Pd$_{2}$VAl (space group #123) was studied in DFT (r2SCAN), where its size of the V NMR quadrupolar coupling C$_{Q}$ equals 2.50 MHz, its highest V NQR frequency equals 0.536 MHz, its electric field gradient V$_{zz}$ at Al equals -0.23 ×10²¹ V/m², its η of the EFG at Al equals 0.00, its size of the Al NMR quadrupolar coupling C$_{Q}$ equals 0.826 MHz and its highest Al NQR frequency equals 0.248 MHz.
Within r2SCAN+rVV10, In$_{2}$TaF$_{8}$ (space group #2) is found to have a volume of 15.7 Å3/atom.
Within DFT (r2SCAN), La6CoRu2Au (space group R3) is found to have a ρ × λ (worst axis) of 39.3 ×10⁻¹⁶ Ω m².
Within hybrid DFT (HSE06), Rb4BeH6 (space group Cm) is found to have a calculated smallest direct band-gap energy E$_{g}$,dir of 4.33 eV and a calculated band-gap energy (incl. SOC) of 4.19 eV.
Within r2SCAN+rVV10, KBr2F (space group P4/mmm) is found to have a m$_{e}$* of 0.43 m0.
Within DFT (r2SCAN), Lu$_{2}$FeAl$_{4}$Ge$_{2}$ (space group #139) is found to have a volume of 17.8 Å3/atom.
Na$_{3}$MnCr$_{3}$Se$_{8}$ (space group #166) was studied in DFT (r2SCAN), where its E$_{form}$ equals -1.02 eV atom⁻¹.
Within r2SCAN+rVV10, C$_{14}$H$_{28}$MnN$_{2}$O$_{12}$S$_{2}$ (space group #2) is found to have a splitting between the top valence band and the next same-spin band of 0.34 eV and a separation of the valence-band edges of the two spin channels of 1.27 eV.
Within DFT (r2SCAN), Li$_{4}$LaCu$_{3}$F$_{12}$ (space group #204) is found to have a nearest-neighbour Cu–F distance of 1.97 angstrom, a nearest-neighbour Li–F distance of 1.98 angstrom and a nearest-neighbour La–F distance of 2.57 angstrom.
Within r2SCAN shifted to the HSE06 gap, RbMgPdF$_{6}$ (space group #74) is found to have a refractive index extrapolated to infinite wavelength of 1.60, an optical dielectric constant of 2.57, a refractive index n (λ = 589 nm) of 1.67, a birefringence in the long-wavelength limit of 0.165, a Δn at 589 nm of 0.283 and a V-number of 8.8.
Pd$_{4}$Zn$_{3}$Si (space group #139) was studied in DFT (r2SCAN), where its volume equals 13.8 Å3/atom.
Sr$_{2}$CrZrO$_{6}$ (space group #87) was studied in hybrid DFT (HSE06), where its maximum absolute local magnetic moment on Cr (atomic-sphere integration) equals 1.67 μB.
Sc$_{6}$SnSi$_{2}$ (space group #71) was studied in DFT (r2SCAN), where its E$_{form}$ equals -0.65 eV atom⁻¹.
La2AgIn8 (space group P4/mmm) was studied in DFT (r2SCAN), where its average Bader volume of La equals 23.7 Å³, its average Bader volume of Ag equals 21.7 Å³ and its average Bader volume of In equals 27.5 Å³.
Within DFT (r2SCAN), Sc$_{4}$MnRu$_{5}$ (space group #123) is found to have an average Bader volume of Sc of 9.9 Å³, an average Bader volume of Mn of 11.0 Å³ and an average Bader volume of Ru of 21.3 Å³.
SrS$_{2}$O$_{7}$ (space group #2) was studied in DFT (r2SCAN), where its energy separation between the two highest valence bands equals 0.00 eV.
SrAu2Ga5 (space group Immm) was studied in DFT (r2SCAN), where its avg. Bader charge (Sr) equals 1.43 e, its avg. Bader charge (Au) equals -1.14 e and its avg. Bader charge (Ga) equals 0.17 e.
Within r2SCAN+rVV10, KCr$_{2}$Te$_{4}$ (space group #10) is found to have a Fermi-level density of states g(E$_{F}$) in the presence of SOC of 0.24 per eV per atom.
Within DFT (r2SCAN), Au$_{5}$AlSn$_{2}$ (space group #12) is found to have an avg. Bader charge (Au) of -0.69 e, an avg. Bader charge (Al) of 1.91 e and an avg. Bader charge (Sn) of 0.77 e.
Hf$_{3}$NbB$_{4}$ (space group #38) was studied in DFT (r2SCAN), where its electric field gradient V$_{zz}$ at Nb equals -7.33 ×10²¹ V/m², its η of the EFG at Nb equals 0.27, its size of the Nb NMR quadrupolar coupling C$_{Q}$ equals 56.7 MHz and its highest Nb NQR frequency equals 9.39 MHz.
PuFe$_{2}$AsN (space group #63) was studied in DFT (r2SCAN), where its magnetic polarization J equals 0.18 T and its P(E$_{F}$) equals -51 %.
Sr$_{2}$PdZn$_{7}$ (space group #115) was studied in DFT (r2SCAN), where its volume equals 19.9 Å3/atom.
Mo$_{2}$(PO$_{4}$)(P$_{2}$O$_{7}$) (space group #5) was studied in r2SCAN+U shifted to the HSE06 gap, where its calculated energy difference ΔE (absorption onset minus band gap) equals 0.03 eV, its direct absorption edge (α = 10 μm⁻¹) equals 1.48 eV, its direct absorption coefficient at 589 nm equals 2.1 per μm and its η$_{max}$ of an ideal 0.5 μm thick solar cell (direct transitions only) equals 27.1 %.
Within r2SCAN+rVV10, Cs$_{2}$Ce$_{2}$SeS$_{3}$ (space group #156) is found to have a valence-band hole effective mass within the ab plane of 26 m0.
The 237Np Mössbauer spectrum of K2InNpBr6 (space group P21/c) was studied in DFT (r2SCAN), where its chemical isomer shift of neptunium with respect to NpAl$_{2}$ equals 29 mm/s.
Au2SnF8 (space group P-1) was studied in r2SCAN+rVV10, where its pressure coefficient of the band gap dE_g/dP equals 8.5 meV/GPa, its calculated bandgap volume deformation potential α$_{V}$ equals -0.28 eV, its calculated slope of the minimum direct gap vs. ln(V/V$_{0}$) equals -0.12 eV and its bulk modulus equals 33.2 GPa.
K$_{2}$Bi$_{2}$SnS$_{6}$ (space group #12) was studied in r2SCAN+rVV10, where its m$_{e}$* equals 0.82 m0.
Within DFT (r2SCAN), the 119Sn Mössbauer spectrum of Ca6Zn5Sn (space group Immm) is found to have a Sn Mössbauer shift δ (w.r.t. CaSnO$_{3}$ or SnO$_{2}$) of 2.03 mm/s, a ΔE$_{Q}$(Sn) of 0.46 mm/s, an electric field gradient V$_{zz}$ at Sn of -5.53 ×10²¹ V/m² and a η of the EFG at Sn of 0.12.
CaPd$_{5}$In$_{7}$ (space group #44) was studied in DFT (r2SCAN), where its E$_{form}$ equals -0.55 eV atom⁻¹.
Within DFT (r2SCAN), ScZn$_{2}$Si (space group #123) is found to have an imaginary part of the dielectric constant due to interband transitions at 0.5 eV of 18, an imaginary part of the dielectric constant due to interband transitions at 0.75 eV of 18, an imaginary part of the dielectric constant due to interband transitions at 1 eV of 18, an imaginary part of the dielectric constant due to interband transitions at 1.25 eV of 18, an imaginary part of the dielectric constant due to interband transitions at 1.5 eV of 22 and an imaginary part of the dielectric constant due to interband transitions at 2 eV of 32.
Ti$_{2}$NiAl$_{3}$ (space group #194) was studied in DFT (r2SCAN), where its electric field gradient V$_{zz}$ at Ti equals -0.94 ×10²¹ V/m², its η of the EFG at Ti equals 0.00, its size of the Ti NMR quadrupolar coupling C$_{Q}$ equals 5.62 MHz, its highest Ti NQR frequency equals 1.20 MHz, its electric field gradient V$_{zz}$ at Ni equals 1.10 ×10²¹ V/m² and its η of the EFG at Ni equals 0.00.
CaPd$_{9}$Sn$_{2}$ (space group #123) was studied in DFT (r2SCAN), where its E$_{form}$ equals -0.50 eV atom⁻¹.